First-principles data

When Y8Ge5Sb [No. 82] is calculated with r2SCAN, the plasma frequency is 1.40 eV, the square root of the mean-square Fermi velocity is 1.79 ×10⁵ m/s, the ρλ is 49.6 ×10⁻¹⁶ Ω m², the minimum unscreened plasma frequency is 1.27 eV, the ωp,max is 1.64 eV and the ρλ product along the best axis is 37.9 ×10⁻¹⁶ Ω m². We ran r²SCAN+rVV10 on C10H18O10Sr [No. 2] and found that its volume is 8.9 Å³ per atom.